Computed values

| compound | space group | case | method | result |
|---|---|---|---|---|
| Ag<sub>2</sub>Cu<sub>3</sub>Ru | #156 | - | DFT (r2SCAN) | density of electronic states g(E) within roughly 0.2 eV on either side of the Fermi level 0.458 states/eV per atom; largest single-site spin moment (m<sub>max</sub>) 1.115 μ_B |
| Ba3HfZr2P6 | C2/m | - | DFT (r2SCAN) | lattice parameter a 6.897 angstrom; unit-cell parameter b 11.95 angstrom; unit cell dimension c 7.595 angstrom; mass per unit volume 5.338 g/cm3; mean nearest-neighbour distance 2.814 angstrom; ∠(a, c) of the conventional cell 107.6 deg |
| Cd<sub>4</sub>O<sub>8</sub>SiSn | #10 | - | optB88-vdW | electron effective mass 0.14 mₑ |
| Rb3KCu2As2 | Pm | constrained to the Rb3KCu2P2 lattice | DFT (r2SCAN) | calculated VBM–CBM gap 1.38 eV |
| Ba2InSnP | No. 11 | constrained to the Ba2GaSnP lattice | DFT-PBEsol | density of electronic states g(E) within roughly 0.2 eV on either side of the Fermi level 0.209 states/eV per atom |
| CdZn3S3Se | Cm | - | DFT-PBEsol | ΔH<sub>f</sub> -0.70 eV atom⁻¹ |
| Rh8CuNi | P4/mmm | at 16 GPa | r²SCAN+rVV10 | atomic volume 12.5 Å³ per atom |
| Ge5Se6 | R-3m | - | r²SCAN+rVV10 | atomic volume 22.2 Å³ per atom |